Within LAK on r²SCAN geometries, an In atom (bonded to 6 O; 2.80 Å from the defect) at an O vacancy holding one H (charge -1; as H on metal; the missing O was bonded to 3 In and 1 Ga; nearest metals Ga at 1.4 Å, In at 2.0 Å, In at 2.5 Å, In at 3.6 Å and Ga at 3.9 Å) in amorphous In-Ga-Zn-O (In:Ga:Zn = 3:1:1) (remark: such values missed their lab check, which had only other elements; a learned potential made the glass; metals trap two of the electrons, and in HSE06 such forms are almost never as stable as charge +1) is found to have a C_Q(¹¹⁵In) of 153 MHz. Ti3SiC2 (P63/mmc) (r2SCAN structure) was studied in PBEsol + Boltzmann transport with a constant mean free path (remark: the same calculation in r2SCAN missed its lab check), where its Hall carrier concentration n_H at 295 K (from the magnitude of the mean R_H) equals 4.34 ×10²² cm⁻³ and its Hall mobility per nanometre of carrier mean free path (T = 295 K) equals 0.930 cm²/(V s). Within r²SCAN+rVV10, a bilayer of MoSSe (Se-Mo-S from the bottom) on WSe2 with its upper layer shifted 7/12 of the cell's long diagonal from AbA AcA stacking (sites lettered from the bottom, anions in capitals, strained to a common lattice, AbA BaB is at 1/3) (remark: not checked against measurements) is found to have a ΔE relative to AbA BaB stacking of 26.05 meV per unit cell, a vertical separation between the closest atomic planes of neighboring layers of 3.424 angstrom and an out-of-plane potential difference (top minus bottom, in vacuum) of -753.3 mV. CH3O* dissociation to HCHO* + H* on Si-terminated PtSi(011) (cell axes ordered b < a < c) was studied in harmonic transition-state theory on optB88-vdW//rev-vdW-DF2 (remark: the same calculation in rev-vdW-DF2 missed its lab check on barriers), where its log10 of the forward rate constant in s⁻¹ at 200 °C equals -1.4, its log10 of the forward rate constant in s⁻¹ at 300 °C equals 0.9, its log10 of the forward rate constant in s⁻¹ at 400 °C equals 2.6 and its log10 of the site-normalized backward rate constant in s⁻¹ at unit coverages, 300 °C equals 2.9. The reaction Ge (second layer) + Si (top layer) → Ge (top layer) + Si (second layer) (direct exchange between the top two layers; the two bonded atoms swap places directly, with no adatom or vacancy to help) on H-covered Si(001)-2×1, strained by −1.5% in its plane (2.29 nm² cell) was studied in HSE06-D3(BJ)//r²SCAN+rVV10 (remark: not checked against measurements), where its reaction energy equals 0.09 eV. the gas-phase reaction SiCl3(CH2CH2CH3) + Si(OH)(OSiH3)3 → Si(OSiH3)3(OSiCl2(CH2CH2CH3)) + HCl (second reactant: a molecular model of a lone silanol; surface modeled: silica) was studied in ωB97M-V//ωB97X-D3(BJ) (remark: not checked against measurements; part of the path wasn't followed, so the barrier may be higher), where its enthalpic barrier at 298 K from infinitely separated reactants along the singlet reaction path equals 46.3 kJ/mol. Within HSE06 on r²SCAN geometries, an O atom (bonded to 2 In and 2 Zn at 1.94 to 2.14 Å) in amorphous In-Ga-Zn-O (In:Ga:Zn = 1:1:2) (defect-free, quenched sample 3) (remark: such values missed their lab check; a learned potential made the glass) is found to have a ¹⁷O quadrupole coupling constant (C_Q) of 2.82 MHz. the reaction Rh(C2H4)2(Cp)* + O* → Rh(cyclo[CCHCHCHCH])(C2H4)2* + OH* on Rh(111) was studied in harmonic transition-state theory on optB88-vdW//rev-vdW-DF2 (remark: the same calculation in rev-vdW-DF2 missed its lab check on barriers), where its log10 of the forward rate constant in site⁻¹ s⁻¹ at 200 °C and unit coverages equals 1.9, its log10 of the forward rate constant in site⁻¹ s⁻¹ at 300 °C and unit coverages equals 3.9, its log10 of the forward rate constant in site⁻¹ s⁻¹ at 400 °C and unit coverages equals 5.3 and its log10 of the site-normalized backward rate constant in s⁻¹ at unit coverages, 300 °C equals -8.4. Within rev-vdW-DF2//r²SCAN+rVV10, (diethylamino)trimethylsilane adsorbed on clean Ru(0001) surface (1.01 nm² cell) (remark: this method missed its lab check on desorption) is found to have a molecular ΔE_ads (negative for binding) of -0.97 eV. Within PBEsol + Boltzmann transport with electron-phonon scattering, CoTe2 (No. 164) (remark: the same calculation in r2SCAN missed its lab check; without dispersion, so weakly bound layers or chains may lie too far apart) is found to have a phonon-limited electrical resistivity along a at 295 K of 18.5 μΩ-cm, a ρ_c(295 K), phonon-limited of 41.5 μΩ-cm, a phonon-limited electrical resistivity at 295 K from the direction-averaged conductivity of 22.7 μΩ-cm and an EMFP at 295 K (ρλ product / phonon-limited resistivity) of 6.09 nm. Within r²SCAN with semicore states, a Zn atom (bonded to 5 O at 1.94 to 2.37 Å) in a-InGaZnO4 cooled at a rate of 270 × 10¹² K/s (defect-free, quenched sample 4) (remark: such values missed their lab check; a learned potential made the glass) is found to have a C_Q (e²qQ/h) of ⁶⁷Zn of 35.1 MHz. the gas-phase dissociation GeMe3(acac)⁻ → GeMe3 + acac⁻ (acac: acetylacetonato) was studied in ωB97M-V//ωB97X-D3(BJ) (remark: not checked against measurements; the ion is at best metastable), where its E_diss at 0 K equals 0.63 eV. Within HSE06-D3(BJ)//r²SCAN+rVV10, the reaction C4H10O3P* + H* → C4H10 + HO3P* at a full inhibitor layer of butylphosphonic acid (bound by BuPO3H2 + OH* → PC4H10O3* + H2O; 3.4 per nm²) on a-SiO2 with an OH site density of 4.1 sites/nm² (1.45 nm² cell) (remark: r2SCAN+rVV10 missed its lab check on layers' densities and losses; one patch of a glass that a learned potential made; the slab has a lower form) is found to have an E_a of 3.50 eV. The reaction Si-CH3 + CH3OH → Si-OCH3 + CH4 of one molecule with one Si-CH3 bond in hydrogenated amorphous silicon carbon nitride (SiCN:H) with 39 at.% H (model composition Si36N22C28H54) (at one 1.87 Å bond picked as typical, with the attacked Si bonded to 1 H and 3 C, and the leaving C to 3 H and 1 Si at angles of 105°, 113° and 114° to the bond) was studied in PBE0-D3(BJ) on r²SCAN+rVV10 geometries (remark: not checked against measurements; the glass is a bond-switching model), where its E(pre-reaction complex) − E(empty glass) − E(free molecule) equals -0.66 eV. Within r²SCAN+rVV10, CF2 adsorbed on bare Pd(111) (coverage 0.95 per nm², intact) is found to have a total Bader charge summed over the adsorbate atoms, net of nuclear charge of -0.18 e and a change in surface work function due to the adsorbate of 0.06 eV. a (0001) slab of Al0.67Sc0.33N in the wurtzite structure between the SrO faces of shorted SrNbO3(001) electrodes (8 cation planes thick, ordered alloy with zigzag chains of the rarer cation, cubic perovskite SrNbO3 strained to fit the film, abrupt single-domain model) was studied in r²SCAN+rVV10 (remark: this method missed its lab check; an electrode reconstructed; carriers spilled into the film in r2SCAN+rVV10, so barriers and fields reflect a pinned band edge, not the interface; includes any change in the interface's bonding), where its Φ_n(P away from electrode) − Φ_n(P toward electrode) equals 2.38 eV, its n-type SBH difference between polarization states (away from minus toward the electrode, scaled to large film thickness) equals 3.40 eV and its effective screening length of the electrodes equals 0.142 angstrom. The aluminum–tin complex (Al_{Hf}–Sn_{Hf}) in monoclinic HfO2 (charge -1) was studied in r²SCAN, where its average partial charge from Bader analysis of 2 oxygen atoms 4.0 Å away from the defect center equals -1.34 e and its atoms-in-molecules (AIM) charge of one hafnium atom 4.6 Å from the defect's center equals 2.64 e. Within DD-PBE0 on HSE06 geometries, oxygen-site carbon (C_{O}) in corundum (Al2O3) (charge 0, spin 1, about C2 symmetry, nucleus: O with 4 Al at 1.85 to 1.98 Å, 2.8 Å from the atom with the most spin, mean of 2 alike) is found to have a ¹⁷O isotropic hyperfine coupling constant of -7.35 MHz, an A_dip(¹⁷O) (A∥ = A_iso + 2A_dip) of -2.85 MHz, a ¹⁷O quadrupolar coupling constant C_Q of 2.40 MHz and an integrated spin magnetization in the atom's Voronoi volume of 0.032 electrons. Within ωB97X-D3(BJ), the transition state for gas-phase ligand exchange between SiH2Cl2 and SiH2I2 to give SiHCl2I and SiH3I (singlet path) is found to have a r_Si–H (forming bond) of 1.62 angstrom and a MBO(Si···H) for the bond being formed of 0.43. the gas-phase ion-pair formation e⁻ + WEtF5 → WEtF4⁺ + F⁻ + e⁻ was studied in PBE0-D3(BJ)//ωB97X-D3(BJ) (remark: not checked against measurements), where its thermodynamic threshold energy at 0 K equals 9.11 eV. SiCl2I(ads) on Mo5Si3(110) with Si termination was studied in rev-vdW-DF2, where its shortest adsorbate-to-substrate Cl–Mo bond distance equals 2.50 angstrom, its shortest adsorbate-surface Si-Si bond length equals 2.52 angstrom, its shortest adsorbate-to-substrate I–Mo bond distance equals 2.81 angstrom, its length of the longest Cl-Si bond within the adsorbed species equals 2.55 angstrom and its internal Si-I bond length of the adsorbate equals 2.94 angstrom. Within CCSD(T)//ωB97X-D3(BJ), Rh(CH2CHCH2)(CO)2 + HCl → RhH(CH2CHCH2)Cl(CO)2 (gas phase, oxidative addition) (remark: the same calculation in ωB97M-V missed its lab check on activation energies; its basis overbinds saddles with such heavy atoms, so the barrier is probably too low) is found to have an enthalpic barrier at 298 K from infinitely separated reactants along the singlet reaction path of 52.1 kJ/mol. Within CCSD(T)//ωB97X-D3(BJ), the gas-phase reaction HF + cyclo[CH2SiH2CH2SiH2] → CH3SiH2CH2SiH2F (second reactant: a molecular model of a carbosilane ring of two Si; surface modeled: a low-k organosilicate) (remark: not checked against measurements) is found to have an enthalpic barrier at 298 K from infinitely separated reactants along the singlet reaction path of 108.3 kJ/mol. Within r²SCAN, slip along [100] on the (010) plane of IrSi (No. 62) (between atomic planes 1.63 Å apart, axes b < a < c) is found to have a magnitude of the slip vector of 5.540 angstrom.